Calculated properties

Crystal  Space group  Functional  Result
tetragonal Ga₄Cu₃MgSr₂  P4̄m2  r²SCAN  Sr 4d PDOS at EF (states/eV/Sr atom) 0.57; Cu 3d PDOS at EF (states/eV/Cu atom) 0.12; Ga 4s PDOS at EF (states/eV/Ga atom) 0.044; Ga 4p PDOS at EF (states/eV/Ga atom) 0.74
MgNiSn2  Cmcm  r²SCAN  Ni 3d PDOS at EF (states/eV/Ni atom) 0.45; Sn 5s PDOS at EF (states/eV/Sn atom) 0.13; Sn 5p PDOS at EF (states/eV/Sn atom) 0.26
orthorhombic La₄GeSbN  Cmcm  r2SCAN+rVV10  La 5d PDOS at EF (states/eV/La atom) 0.74; La 4f PDOS at EF (states/eV/La atom) 0.080; Ge 4s PDOS at EF (states/eV/Ge atom) 0.006; Ge 4p PDOS at EF (states/eV/Ge atom) 0.18; Sb 5s PDOS at EF (states/eV/Sb atom) 0.005; Sb 5p PDOS at EF (states/eV/Sb atom) 0.088
TbRhGe2  Immm  r²SCAN  Tb 5d PDOS at EF (states/eV/Tb atom) 0.32; Rh 4d PDOS at EF (states/eV/Rh atom) 0.26; Ge 4s PDOS at EF (states/eV/Ge atom) 0.021; Ge 4p PDOS at EF (states/eV/Ge atom) 0.17
trigonal Sr₉Sb₃N₂  P3̄m1  r2SCAN+rVV10  Sr 4d PDOS at EF (states/eV/Sr atom) 0.24; Sb 5s PDOS at EF (states/eV/Sb atom) 0.008; Sb 5p PDOS at EF (states/eV/Sb atom) 0.041; N 2p PDOS at EF (states/eV/N atom) 0.007
tetragonal Ni₂ThSi₂  I4/mmm  r²SCAN  Th 6d PDOS at EF (states/eV/Th atom) 0.51; Th 5f PDOS at EF (states/eV/Th atom) 0.21; Ni 3d PDOS at EF (states/eV/Ni atom) 0.54; Si 3p PDOS at EF (states/eV/Si atom) 0.24
orthorhombic Co₅CaGe₃  Cmcm  r²SCAN  Ca 3d PDOS at EF (states/eV/Ca atom) 0.25; Co 3d PDOS at EF (states/eV/Co atom) 0.59; Ge 4s PDOS at EF (states/eV/Ge atom) 0.028; Ge 4p PDOS at EF (states/eV/Ge atom) 0.28
MgCu2Zn  Fm-3m  r²SCAN  Cu 3d PDOS at EF (states/eV/Cu atom) 0.062; Zn 3d PDOS at EF (states/eV/Zn atom) 0.006